Calculated properties

* tetragonal BaCaH₄Ge₂O₈ in No. 82: WC (remark: doubtful: it includes the strain energy of another functional's geometry) energy of mixing from BaH2GeO4 and CaH2GeO4 in the I-42d structure 25.40 meV/atom